First-principles data

compound & symmetry & case & method & remark & DOS within ~0.4 eV of E$_{F}$ [states/eV per atom] \\
\hline
Sc$_{9}$B$_{3}$In$_{2}$Sn & P$\bar{3}$m1, no. 164 & - & GGA-PBEsol & doubtful & 0.644 \\
BaAl$_{4}$ & I4/mmm, no. 139 & neutral vacant Ba site, cell size N$_{atoms}$ = 45 & PBE+D3(BJ) & - & 0.285 \\
Ti$_{8}$C$_{5}$ & R$\bar{3}$m, no. 166 & neutral vacant Ti site (3-fold site), cell size N$_{atoms}$ = 26 & GGA-PBEsol & - & 0.603 \\
HfTiGe$_{2}$ & Pmma, no. 51 & - & GGA-PBEsol & - & 0.540 \\
(010)-oriented MnP-type platinum monosilicide surface & - & 5.4-Å-thick slab & GGA-PBEsol & - & 0.426 \\
ZrCuSi$_{2}$ & P4/nmm, no. 129 & with -1% equibiaxial strain parallel to (001) in the ordered crystal's frame & r²SCAN & - & 0.319 \\
ZrTa$_{2}$C$_{3}$ & P$\bar{3}$m1, no. 164 & neutral vacant Ta site, cell size N$_{atoms}$ = 24 & GGA-PBE & - & 0.260 \\
Zr3Sn & Fm-3m & - & GGA-PBE & - & 1.182 \\
Ta$_{3}$NbS$_{8}$ & C2/m, no. 12 & neutral vacant S site (site 1 of 4), cell size N$_{atoms}$ = 24 & PBE+D3(BJ) & - & 0.458 \\
Ru$_{2}$Pt & R32, no. 155 & - & GGA-PBE & - & 1.131 \\
CaMg$_{4}$Y & F$\bar{4}$3m, no. 216 & Cd substitutional on Mg, site fraction 1/16 & optB86b-vdW & - & 0.783 \\
WTaS4 & P-3m1 & neutral S-on-W antisite, 48-atom cell & PBE+D3(BJ) & - & 0.413 \\
purple plague (AuAl$_{2}$) & - & neutral vacant Au site, cell size N$_{atoms}$ = 24 & GGA-PBEsol & - & 0.309 \\
RhAl$_{3}$ & P4/mmm, no. 123 & Au substitutional on Rh, site fraction 1/8 & GGA-PBE & - & 0.406 \\
TaNbCo$_{6}$ & P$\bar{6}$m2, no. 187 & neutral O in an interstitial position, cell size N$_{atoms}$ = 24 & r²SCAN & - & 0.868 \\
Rh2CoNiTiAl3 & Amm2 & - & LDA & - & 0.604 \\
Ta$_{6}$In$_{5}$ & P6$_{3}$/mmc, no. 194 & Ag substitutional on In (next to 9 Ta), site fraction 1/20 & r²SCAN+rVV10 & - & 0.493 \\
HfTiSi$_{4}$ & P2/c, no. 13 & - & GGA-PBE & - & 0.338 \\
W7Mo & P-4m2 & neutral W-on-Mo antisite, 32-atom cell & GGA-PBEsol & - & 0.462 \\
HfTaNbC3 & Imm2 & neutral C vacancy (site 2 of 3), 30-atom cell & GGA-PBEsol & - & 0.290 \\
rock-salt InN & Fm-3m & S substituting for N, 1 in 16 & TPSS & - & 0.055 \\
Hf6NiSb2 & P31m & neutral Hf vacancy (14-fold site), 27-atom cell & r²SCAN & - & 0.658 \\
HfZrTiN$_{3}$ & Imm2, no. 44 & - & GGA-PBEsol & - & 0.386 \\
In$_{2}$Ga$_{4}$PSb$_{5}$ & Pm, no. 6 & Te substitutional on Sb (site 2 of 5), site fraction 1/10 & r²SCAN+SOC & - & 0.119 \\
LaPd$_{2}$Si$_{2}$ & I4/mmm, no. 139 & Al substitutional on Si, 25% Al doping, +1.5% biaxial strain in the (001) plane & rSCAN & - & 0.562 \\
TaWCN & Pmm2 & - & r²SCAN & - & 0.080 \\
NbW$_{3}$S$_{8}$ & P$\bar{6}$m2, no. 187 & P substitutional on S (site 3 of 4), site fraction 1/24 & GFN1-xTB (tight binding) & - & 0.356 \\
Ag$_{3}$Cu$_{3}$Sn$_{2}$ & Pmm2, no. 25 & Cd substitutional on Ag (site 1 of 2), (100) biaxial strain ε$_{∥}$ = -0.75% (ordered-cell indexing), 8.33% Cd & GGA-PBE & - & 0.252 \\
TiMoS$_{4}$ & P$\bar{6}$m2, no. 187 & P substitutional on S (next to 3 Ti), site fraction 1/16 & GGA-PBEsol & - & 0.264 \\
In3NAsSb & P3m1 & neutral N vacancy, 24-atom cell & r²SCAN & - & 0.254 \\
hcp Zn & P63/mmc & - & revPBE+D3(BJ) & - & 0.207 \\
Cd$_{3}$Ag$_{3}$In$_{2}$ & Fmmm, no. 69 & - & vdW-DF-C09 & - & 0.324 \\